Simulation summary

| Crystal | System | Functional | Shortest Sb-N distance (center to ligand) [Å] | Longest Sb-N distance (center to ligand) [Å] | Smallest N-Sb-N angle [degrees] | Largest N-Sb-N angle [degrees] |
|---|---|---|---|---|---|---|
| gaseous Sb(NHMe)3 | name: tris(methylamido)antimony | ωB97X-D3(BJ) | 2.011 | 2.023 | 88 | 105 |